Computed values

According to DFT-PBEsol, La4Se3O4 (Amm2) (-2.4% biaxial strain in the (010) plane) (remark: doubtful) has an elastic strain energy of 11.58 meV atom⁻¹. According to SevenNet-0 (machine-learned potential), CoNi2 (I4/mmm) (under biaxial strain of +1% in the (001) plane, other dimensions fixed) has an elastic strain energy of 2.900 meV atom⁻¹ and a half-trace of the in-plane stress tensor (compression negative) of 4.204 GPa. According to DFT-PBEsol, chalcopyrite CuAlSe2 (I-42d) (+2% biaxial strain in the (100) plane, other dimensions held) has an elastic strain energy of 8.118 meV atom⁻¹ and a half-trace of the in-plane stress tensor (compression negative) of 2.925 GPa. According to PET-OMat-S (machine-learned potential), ThSi2-type yttrium disilicide (I41/amd) (+1.5% uniaxial strain parallel to [100]) has an elastic strain energy of 0.408 meV atom⁻¹ and a σ (uniaxial, tension positive) of 0.523 GPa. At the PET-OMat-S (machine-learned potential) level, CaMgZn2Al (I-4m2) (biaxially strained by +1.5% in the (001) plane) shows an elastic strain energy of 1.531 meV atom⁻¹ and a half-trace of the in-plane stress tensor (compression negative) of 0.734 GPa. At the r2SCANh+SOC level, niobium diarsenide (C2/m) (biaxially strained by +1% in the (001) plane) shows an elastic strain energy of 3.327 meV atom⁻¹ and a half-trace of the in-plane stress tensor (compression negative) of 2.958 GPa. At the PET-MAD-S 1.6 (machine-learned potential) level, C-type lutetium pyrosilicate (biaxially strained by -3% in the (100) plane) shows an elastic strain energy of 14.62 meV atom⁻¹ and a half-trace of the in-plane stress tensor (compression negative) of -6.453 GPa. At the DFT (r2SCAN) level, ZnGa2SiAs4 (I-42m) (biaxially strained by +1% in the (100) plane) shows an elastic strain energy of 1.716 meV atom⁻¹ and a half-trace of the in-plane stress tensor (compression negative) of 1.227 GPa. According to DFT (LDA), ordered BeZn0.5Hg0.5S2 (P-42m) (biaxially strained by -1% in the (001) plane) has an elastic strain energy of 1.289 meV atom⁻¹ and a half-trace of the in-plane stress tensor (compression negative) of -1.095 GPa. According to optPBE-vdW, magnesium orthosilicate (Fd-3m) (biaxially strained by -1.2% in the (001) plane) has an elastic strain energy of 3.381 meV atom⁻¹ and a half-trace of the in-plane stress tensor (compression negative) of -4.486 GPa. According to DFT-PBEsol, ordered Mg0.2Zn0.8S0.6Te0.4 (Imm2) (-1% uniaxial strain parallel to [100]) has an elastic strain energy of 0.554 meV atom⁻¹ and a σ (uniaxial, tension positive) of -0.768 GPa. At the GFN1-xTB (tight binding) level, GaAl3As4 (P-43m) (+3% biaxial strain in the (001) plane) shows an elastic strain energy of 8.939 meV atom⁻¹ and a half-trace of the in-plane stress tensor (compression negative) of 2.041 GPa.